Computed values

Crystal; Space group; Theory; Calculated band gap [eV]
Sc2Ru3Os; P6_3/mmc; r²SCAN; 0.00
Th2O3Se; P4/nmm; HSE06; 2.07
V2NiB2; P4/mbm; r²SCAN; 0.00
NaZn2GaSe4; R-3m; HSE06; 1.95
RbAu2As; I4_1/amd; r²SCAN+rVV10; 0.49
CsTaI6; C2/c; HSE06; 1.64
TaNbS; P4/nmm; PBE; 0.00
Li2CoRhO4; Imma; r²SCAN+U; 1.57
Li6O(O2)2; P31m; GW (G₀W₀@HSE06); 6.88
rhombohedral cesium germanium trichloride; R3m; HSE06; 2.30
SrUTi2O6; Pmn2_1; r²SCAN; 0.00
Rb2Pt2CrS4; Fmmm; r²SCAN+rVV10; 1.01
NaCrTe2; P-3m1; HSE06; 0.82
SbBr3Cl6; C2; HSE06; 2.39
FeOCl·H2O; P2_1; PBE; 1.35
LaSb3F12; R3m; r²SCAN+D3; 4.96